Simulation summary

* RbAlSe2O8 (P-3m1), at 4 GPa: r2SCAN unit cell dimension a 5.216 angstrom, cell length c 7.251 angstrom, ρ_calc 3.873 g/cm^3, mean nearest-neighbour (NN) spacing 1.751 angstrom, shortest O–neighbor distance in the first coordination shell 1.614 angstrom, distance from oxygen to the furthest atom in its first coordination sphere 1.635 angstrom
* MnTcF₆ (Fm3̄m), spins ferromagnetic: PBEsol+U V/N 16.4 Å³ per atom